Simulation summary

rev-vdW-DF2//r2SCAN+rVV10 predicts that the reaction O-SnBr3* + NH3 → O-SnBr2(NH2)* + HBr (co-reactant's ligand exchange; following O-H* + SnBr4 → O-SnBr3* + HBr; the grafted Sn is bonded to one O of the surface) on α-cristobalite SiO2(101) with 4.9 single silanols per nm² (1.63 nm² cell) (remark: r2SCAN+rVV10 missed its lab check on barriers) has an activation energy from the adsorbed state of 1.39 eV, a transition-state energy relative to the separated reactants of 0.26 eV, a transition-state energy relative to the adsorbed products of 0.02 eV and an effective barrier with desorption included (largest climb from any state to a later one along the reaction path) of 1.83 eV.